DFT results

lead sesquioxide [R-3c, rhombohedral]
functional: r²SCAN shifted to the HSE06 gap
n(0): 2.63
optical permittivity ε_opt: 6.92
real part of the complex refractive index at 589 nm: 3.56
Δn(λ → ∞): 0.154
Δn at 589 nm: 0.812
photon energy at which the direct absorption coefficient reaches 1 μm⁻¹: 1.97 eV

Re2KCsO8 [R-3m, rhombohedral]
functional: r²SCAN shifted to the HSE06 gap
n(0): 1.79
optical permittivity ε_opt: 3.19
real part of the complex refractive index at 589 nm: 1.82
Δn(λ → ∞): 0.007
Δn at 589 nm: 0.008
Abbe number: 34

platinum pyrophosphate [P-1, triclinic]
functional: r²SCAN shifted to the HSE06 gap
n(0): 1.89
optical permittivity ε_opt: 3.57
real part of the complex refractive index at 589 nm: 1.94
Δn(λ → ∞): 0.110
Δn at 589 nm: 0.135
Abbe number: 22

Ta2Fe2LaSr3O12 [P1, triclinic]
functional: r²SCAN+U shifted to the HSE06 gap
n(0): 2.20
optical permittivity ε_opt: 4.84
real part of the complex refractive index at 589 nm: 2.26
Δn(λ → ∞): 0.129
Δn at 589 nm: 0.071
photon energy at which the direct absorption coefficient reaches 1 μm⁻¹: 1.16 eV

Ca2SeS [R-3m]
functional: r²SCAN shifted to the HSE06 gap
n(0): 2.18
optical permittivity ε_opt: 4.76
real part of the complex refractive index at 589 nm: 2.27
Δn(λ → ∞): 0.002
Δn at 589 nm: 0.001
Abbe number: 18

CaAg2Rb2Br6 [C2/m, monoclinic]
functional: r²SCAN+rVV10 shifted to the HSE06 gap
n(0): 1.79
optical permittivity ε_opt: 3.20
real part of the complex refractive index at 589 nm: 1.83
Δn(λ → ∞): 0.071
Δn at 589 nm: 0.078
Abbe number: 27

Bi4FrF13 [I-4, tetragonal]
functional: r²SCAN shifted to the HSE06 gap
n(0): 1.73
optical permittivity ε_opt: 3.01
real part of the complex refractive index at 589 nm: 1.76
Δn(λ → ∞): 0.007
Δn at 589 nm: 0.006
Abbe number: 46

C24H24CoN6O4 [P-1, triclinic]
functional: r²SCAN+rVV10 shifted to the HSE06 gap
n(0): 1.73
optical permittivity ε_opt: 2.99
real part of the complex refractive index at 589 nm: 1.76
Δn(λ → ∞): 0.221
Δn at 589 nm: 0.237
Abbe number: 35

K3BeZr6Cl15 [C2/c]
functional: r²SCAN+rVV10 shifted to the HSE06 gap
n(0): 2.28
optical permittivity ε_opt: 5.21
real part of the complex refractive index at 589 nm: 2.42
Δn(λ → ∞): 0.024
Δn at 589 nm: 0.020
photon energy at which the direct absorption coefficient reaches 1 μm⁻¹: 1.66 eV

Y2TmK3S6 [C2/m, monoclinic]
functional: r²SCAN+rVV10 shifted to the HSE06 gap
n(0): 2.14
optical permittivity ε_opt: 4.60
real part of the complex refractive index at 589 nm: 2.24
Δn(λ → ∞): 0.094
Δn at 589 nm: 0.117
Abbe number: 16

leningradite (V2Cu3PbO8Cl2)
functional: r²SCAN shifted to the HSE06 gap
n(0): 2.16
optical permittivity ε_opt: 4.67
real part of the complex refractive index at 589 nm: 2.25
Δn(λ → ∞): 0.081
Δn at 589 nm: 0.091
Abbe number: 14
experimental value: refractive index 2.35 (leningradite, single crystal, at 589 nm, greatest principal value)

CuCsF5 [Immm, orthorhombic]
functional: r²SCAN shifted to the HSE06 gap
n(0): 2.15
optical permittivity ε_opt: 4.62
real part of the complex refractive index at 589 nm: 2.72
Δn(λ → ∞): 0.889
Δn at 589 nm: 1.947
photon energy at which the direct absorption coefficient reaches 1 μm⁻¹: 2.60 eV

AuBaP [P2_13, cubic]
functional: r²SCAN+rVV10 shifted to the HSE06 gap
n(0): 3.78
optical permittivity ε_opt: 14.3
real part of the complex refractive index at 589 nm: 4.21
photon energy at which the direct absorption coefficient reaches 1 μm⁻¹: 1.25 eV
calculated offset of the absorption onset above the band gap: 0.17 eV
photon energy at which the direct absorption coefficient reaches 10 μm⁻¹: 1.29 eV

LaKPo2 [R-3m, rhombohedral]
functional: r²SCAN shifted to the HSE06 gap + SOC
n(0): 2.66
optical permittivity ε_opt: 7.08
real part of the complex refractive index at 589 nm: 3.62
Δn(λ → ∞): 0.228
Δn at 589 nm: 0.788
photon energy at which the direct absorption coefficient reaches 1 μm⁻¹: 2.00 eV

Mo8Sr7BaO24 [P2, monoclinic]
functional: r²SCAN+U shifted to the HSE06 gap
n(0): 2.65
optical permittivity ε_opt: 7.03
Δn(λ → ∞): 0.716
Δn at 589 nm: 1.242
photon energy at which the direct absorption coefficient reaches 1 μm⁻¹: 1.62 eV
calculated offset of the absorption onset above the band gap: 0.49 eV

C14H12B2O4 [P21/c]
functional: r²SCAN+rVV10 shifted to the HSE06 gap
n(0): 1.91
optical permittivity ε_opt: 3.65
real part of the complex refractive index at 589 nm: 2.04
Δn(λ → ∞): 0.700
Δn at 589 nm: 0.936
photon energy at which the direct absorption coefficient reaches 1 μm⁻¹: 3.41 eV